At the PBEsol level, SrAu$_3$Ga$_2$ (P6/mmm, No. 191) (remark: without LO-TO splitting) shows a highest zone-center phonon frequency of 196 cm⁻¹.
At the mBJ level, Li$_6$S$_2$Se (I4/mmm, No. 139) (remark: doubtful) shows a mean electron effective mass of 0.44 electron masses.
According to r2SCAN, CsRbPb2STe2 (Cm) has a lattice constant a of 15.70 Å, a lattice constant b of 5.233 Å, a lattice constant c of 8.563 Å, a density of 5.041 g/cm³, a mean distance to the nearest neighbour of 3.061 Å and a β of the conventional cell of 120.5 °.
At the HSE06 level, HgZn$_4$Te$_5$ (I-4m2, No. 119) (P = 4 GPa) shows a lowest optical phonon at the zone centre (negative if imaginary) of 22.73 cm⁻¹.
According to HISS, B2S2Te9 (C2) has a theoretical band gap of 0.0 eV.
At the r2SCAN level, K2Na4BiAs (Pmm2) (remark: doubtful: the gap is so narrow that the bands may be inverted) shows a mean electron effective mass of 0.08 electron masses.
At the vdW-DF-C09 level, BaLi$_2$AlS$_4$ (I222, No. 23) shows a volume of 22 Å³ per atom.
According to r2SCAN, GaAlBAs$_3$ (P3m1, No. 156) (+1.5% equibiaxial strain in (0001)) has a theoretical smallest direct gap of 0.407 eV.
At the MS2 level, HgP$_2$ (P-3m1, No. 164) shows a theoretical band gap of 0.0 eV.
According to optB86b-vdW, Ti$_3$NbPd$_2$ (P4/mmm, No. 123) (remark: doubtful: it includes the strain energy of another functional's geometry) has a formation energy of -0.4 eV per atom.
At the PBEsol level, NaCl-type CdSe (-1% equibiaxial strain in (001)) shows a density of states within about 0.2 eV of the Fermi level of 0.293 states/eV per atom, a mean Fermi velocity of 4.230 10⁵ m/s, a Drude plasma energy (mean over directions) of 2.185 eV, a Drude plasma energy (in the basal plane) of 2.358 eV, a Drude plasma energy (along c) of 1.791 eV and a resistivity times mean free path, ρλ (mean over directions) of 49.70 10⁻¹⁶ Ω m².
According to LDA, WPd4 (I4/m) has a volume of 14 Å³ per atom.